| crystal | space group | system | theory | result |
|---|---|---|---|---|
| alpha-Al2O3 | R-3c | Pt-for-Al substitution, charge 0, spin 1/2, about C1 symmetry, nucleus: O with 3 Al at 1.84 to 1.99 Å and 1 Pt at 2.00 Å, 2.0 Å from the atom with the most spin, mean of 2 alike | HSE | ¹⁷O hyperfine coupling (Axx + Ayy + Azz)/3 -10.5 MHz; electron–nuclear dipolar coupling constant T for ¹⁷O (A∥ = A_iso + 2T) -3.07 MHz; quadrupolar coupling constant χ of oxygen-17 -5.04 MHz; EFG asymmetry parameter η 0.62; spin density integrated over the atom's Voronoi cell 0.014 electrons; spin-up minus spin-down s occupation in the atom's PAW sphere 0.001 electrons |
| monoclinic HfO2 | - | Ir in an interstitial position, charge +2, spin 1/2, about Ci symmetry, nucleus: O with 3 Hf at 2.04 to 2.12 Å, 4.99 Å from the atom with the most spin, mean of 2 alike | DD-PBE0 on HSE06 geometries | ¹⁷O hyperfine coupling (Axx + Ayy + Azz)/3 -1.23 MHz; electron–nuclear dipolar coupling constant T for ¹⁷O (A∥ = A_iso + 2T) -0.71 MHz; quadrupolar coupling constant χ of oxygen-17 -0.77 MHz; spin density integrated over the atom's Voronoi cell 0.004 electrons |